[CHGNet 0.3.0 (machine-learned potential)] MgHg2ZnTe4 [P-4m2, tetragonal], +1% uniaxial strain parallel to [001]: total energy per atom referenced to zero strain = 0.054 meV atom⁻¹, axial stress under uniaxial loading (tensile positive) = 0.051 GPa
[GGA-PBEsol] ordered Si0.5Sn0.5 [P4122, tetragonal], +5.4% [100]/[001] shear strain: total energy per atom referenced to zero strain = 9.367 meV atom⁻¹, shear stress τ = 2.173 GPa